DFT results

With RPBE at r²SCAN's lattice, we obtain for the Cuᵢ–C_Si complex in α-quartz silica [P3₂21] (charge +1, C2 symmetry, local vibrational mode: the highest of 4) (remark: its lab check passed, but had no case like this; the structure may be metastable in r2SCAN; may lie within the host's longitudinal optical band) a harmonic wavenumber of 1197 cm-1.

With DFT-PBEsol, we obtain for the band of the bend of SiH bonded to three Si (2 modes per cell) at the reacting site before the step Si-H* + Si(nPr)(OMe)3 → Si-Si(nPr)(OMe)2* + MeOH on Si(100)-(2×1), with one H on each dimer atom (1.2 nm² cell) a harmonic wavenumber (intensity-weighted mean) of 582 cm-1.

Calculations on the Hᵢ–F_O complex in ferroelectric orthorhombic hafnium oxide (charge 0, at a 3-fold site of O, C1 symmetry, local vibrational mode: the 3rd highest of 3) with PBEsol at r²SCAN's lattice yield a harmonic wavenumber of 1035 cm-1.

With r²SCAN+rVV10, we obtain for the band of the scissor of NH2 bonded to Mo and Si (one mode per cell) at the reacting site after the step Mo(CO)6 → Mo(CO)5* + CO on (0001)-oriented β-Si₃N₄ with 6.0 NH₂ and 6.0 NH surface species per nm² (A_cell = 1.5 nm²) (remark: such values missed their lab check in r2SCAN+rVV10; the product may have lower forms) a harmonic wavenumber of 1585 cm-1 and a harmonic wavenumber with D in place of H of 1163 cm-1.